Al₂As₃Ga (space group #36) was studied in LMBJ, where its effective mass of electrons equals 0.23 m₀. Ag₂SSe₃Y₂ (space group #8) was studied in r2SCAN meta-GGA, where its effective mass of electrons equals 0.81 m₀. Br₂Cl₄Cs₂Po (space group #139) was studied in DFT-LDA, where its effective mass of electrons equals 0.54 m₀. Within r2SCAN meta-GGA, AlNaSe₂ (space group #122) is found to have an effective mass of electrons of 0.24 m₀.